Simulation summary

Zr2NiGeSi (C2/m, No. 12) | DFT-r2SCAN | colour CIELAB (L*) 75 | colour CIELAB (a*) 1 | colour CIELAB (b*) 5 | colour CIELAB (C*) 5